Simulation summary

According to SOGGA, the yttrium nickel sulfide YNiS₃ (Pnma) has a theoretical E_gap of 0.00 eV.
At the DFT (r2SCAN) level, the indium bismuth sulfide In₅Bi₃S₃ (Pmm2) shows a spectral reflectance at 589 nm of 37.42 %, an extinction coefficient κ (λ = 589 nm) of 1.495, a n(193 nm) of 1.087 and an extinction coefficient κ (λ = 193 nm) of 1.703.
According to PET-OMat-S (machine-learned potential), Ga₇N₂P₂Sb₃ (R3m) has an elastic modulus C11 of 54.55 GPa, an elastic modulus C12 of 65.01 GPa, an elastic modulus C13 of 45.23 GPa, an elastic modulus C33 of 124.7 GPa and an elastic modulus C44 of 22.60 GPa.
According to M08-SO, the magnesium mercury cadmium telluride Mg₂HgCdTe₄ (P3m1) (at the lattice parameters of Mg₂HgZnTe₄) has a theoretical E_gap of 2.94 eV.
According to hybrid DFT (HSE06), C₄MoTi₂V₄W (Cm) has a DOS within ~0.4 eV of EF of 0.305 states/eV per atom.
According to optB88-vdW, AsIrO₄ (C2/c) has a DOS within ~0.4 eV of EF of 0.405 states/eV per atom.
According to DFT-PBEsol, the potassium titanium nitride K₂TiN₂ (P3̄m1) (+2.4% equibiaxial strain in (0001)) has a DOS within ~0.2 eV of EF of 0.471 states/eV per atom, an E_strained − E_unstrained of 11.09 meV per atom and a mean in-plane normal stress in the tension-positive convention of 3.978 GPa.
At the SevenNet-l3i5 (machine-learned potential) level, intermetallic La₂ScSn₂ (Immm) (remark: without LO-TO splitting) shows a highest Γ-point phonon frequency of 162 cm⁻¹.